Computed values

Y2SnN in R-3m / SevenNet-l3i5 (machine-learned potential) / E_form -1.22 eV per atom
HgAl2Se2 in R-3m, on the lattice of HgGa2Se2 / mBEEF / theoretical minimum direct band gap 2.366 eV
Nb4InC2P in P-6m2 / optB88-vdW / volume per atom 14.9 Å³ per atom
B2AsP in Cm / r²SCAN / E_form -0.27 eV per atom
ordered Si0.5Ge0.3Sn0.2 in R3m, at 2 GPa / GGA-PBEsol / density of electronic states g(E) within roughly 0.2 eV on either side of the Fermi level 0.085 states/eV per atom
Mg2SnPbS2Se2 in Cm, -2% uniaxial strain along [001] / r²SCAN / first-shell Pb bond distance (max.) 3.263 angstrom / average transverse strain 0.578 %
CaRh2O6 in P-31m / TASK / density of electronic states g(E) within roughly 0.2 eV on either side of the Fermi level 0.488 states/eV per atom / spin polarisation of the electronic states near the Fermi level -72.46 % / max. atomic spin moment ms 1.042 Bohr magnetons
Al2PtPd in P4/mmm / MS1 / volume per atom 14.2 Å³ per atom